Calculated properties

[HSE06] 4H-SiC, substitutional Cl impurity at the C site complexed with a substitutional vanadium impurity at the Si site, 4H polytype, charge +2, spin 1, on the quasi-cubic site of C and the quasi-cubic site of Si, about C3v symmetry, nucleus: C with 3 Si at 1.84 to 1.85 Å and 1 V at 1.98 Å, 1.98 Å from the atom with the most spin, mean of 3 alike: A(¹³C) principal value (smallest in magnitude) = -7.32 MHz, A(¹³C) principal value (second largest in magnitude) = -11.7 MHz, ¹³C hyperfine principal value A_zz (largest in magnitude) = -12.9 MHz, core-polarization correction to the ¹³C Fermi-contact hyperfine coupling = 1.15 MHz